DFT results

MgRb2BrCl3 (#71)
functional: r2SCAN+rVV10
mean electron mass: 0.40 electron masses

InLiCs2F6 (#225)
functional: r2SCAN
mean electron mass: 0.70 electron masses

AgSrTeBr (#166)
functional: r2SCAN+rVV10
mean electron mass: 0.26 electron masses

W3V5O20 (#1)
functional: r2SCAN+U
mean electron mass: 23.00 electron masses

AuK5P2 (#194)
functional: r2SCAN+rVV10
mean electron mass: 0.33 electron masses

NpCeLi2S4 (#10)
functional: r2SCAN
mean electron mass: 0.75 electron masses

BiPr3Cs4S8 (#166)
functional: r2SCAN+rVV10
mean electron mass: 0.60 electron masses

HgCdSnSe4 (I-4)
functional: r2SCAN+rVV10
mean electron mass: 0.12 electron masses

PtPd3Tl2S6 (#164)
functional: r2SCAN
mean electron mass: 0.53 electron masses

Cs2HfTe3 (Cmcm)
functional: r2SCAN+rVV10
mean electron mass: 0.50 electron masses

AgLiP2S6 (#15)
functional: r2SCAN
mean electron mass: 1.50 electron masses

AgSrP3O9 (#2)
functional: r2SCAN
mean electron mass: 0.63 electron masses

Rb4FrBr5 (#71)
functional: r2SCAN+rVV10
mean electron mass: 0.38 electron masses

AuCaBaN (#63)
functional: r2SCAN
mean electron mass: 0.50 electron masses

MgV2Br6 (C2/m)
functional: r2SCAN+U+rVV10
mean electron mass: 2.90 electron masses

AlMgRbSb2 (#12)
functional: r2SCAN+rVV10
mean electron mass: 0.29 electron masses

KSiBO4 (P31c)
functional: r2SCAN
mean electron mass: 0.54 electron masses

Sr4SbPO (#107)
functional: r2SCAN+rVV10
mean electron mass: 0.30 electron masses

Hg2CaCs3Cl9 (#164)
functional: r2SCAN+rVV10
mean electron mass: 0.30 electron masses

HfCeSr4O8 (#10)
functional: r2SCAN
mean electron mass: 25.00 electron masses

Mo9O25 (#7)
functional: r2SCAN+U
mean electron mass: 1.90 electron masses

ordered CdTe0.75Se0.25 (#160)
functional: r2SCAN+rVV10
mean electron mass: 0.11 electron masses

Cs2SeBr2F4 (#139)
functional: r2SCAN+rVV10
mean electron mass: 0.33 electron masses

PdNi2F6 (#136)
functional: r2SCAN+U
mean electron mass: 3.70 electron masses

ZnGe(SO4)3 (R3c)
functional: r2SCAN
mean electron mass: 0.47 electron masses

inverse spinel Ga2NiO4 (#74)
functional: r2SCAN+U
mean electron mass: 0.29 electron masses

SnSr2 (#225)
functional: r2SCAN
mean electron mass: 0.60 electron masses

Pr2SiO7C (#2)
functional: r2SCAN
mean electron mass: 3.20 electron masses

TiV3Sb2P6O24 (#1)
functional: r2SCAN+U
mean electron mass: 27.00 electron masses

ordered Mg0.25Zn0.75Te (#121)
functional: r2SCAN+rVV10
mean electron mass: 0.15 electron masses

Pd3FeO6 (#65)
functional: r2SCAN+U
mean electron mass: 0.91 electron masses

C18H30CdN4O6S2 (#2)
functional: r2SCAN+rVV10
mean electron mass: 41.00 electron masses